## substitutional Ag at a top-layer Al site of the Al/Ir-terminated IrAl(110) surface
RPBE on rescaled rev-vdW-DF2 geometries results
remark: the same calculation in rev-vdW-DF2 missed its lab check on pure metals
E_f(Ag_Al) with respect to solid Ag and Al: 2.07 eV
energy of segregation from the corresponding site 4.4 Å deep to this site (negative if favorable): -1.32 eV

## amorphous In-Ga-Zn-O (In:Ga:Zn = 1:1:4), O atom (neighbours Zn at 1.90 Å (which has 4 O), Zn at 1.95 Å (4 O), Zn at 1.97 Å (4 O), Zn at 2.10 Å (4 O); 3.32 Å from the defect) at an O vacancy holding one H (charge 0; as H on metal; the missing O was bonded to 4 Zn; nearest metals Zn at 1.5 Å, Zn at 2.3 Å, Zn at 2.9 Å, Zn at 3.1 Å and Zn at 3.2 Å)
LAK on r2SCAN geometries results
remark: not checked against measurements; a learned potential made the glass; it may ionize in a larger cell; this form is never the stable one in HSE06
¹⁷O a_iso: -45.8 MHz
smallest-magnitude ¹⁷O A-tensor principal component: -39.4 MHz
intermediate-magnitude principal value of the ¹⁷O hyperfine tensor: -39.5 MHz
¹⁷O hyperfine coupling Azz (largest-magnitude principal value): -58.3 MHz